DFT results

DFT (r2SCAN) run on Y2Cr2C3 (space group C2/m) finished: volume = 13.4 Å³ per atom
DFT (r2SCAN) run on LaScO2Se (space group Cmcm), +1.2% [100] uniaxial strain finished: calculated band gap = 2.59 eV
SOGGA run on ordered In0.8Ga0.2As0.2Sb0.8 (space group Imm2), +0.8% (001) biaxial strain finished: volume = 31.9 Å³ per atom
DFT-PBEsol run on ordered Ti0.25Zr0.75Rh (space group Pmmm) finished: calculated band gap = 0.00 eV